DFT results

| Compound | Space group | Theory | Mean atomic volume [Å³ per atom] |
|---|---|---|---|
| PbAgCs2Cl6 | Fm-3m, cubic | r²SCAN | 31 |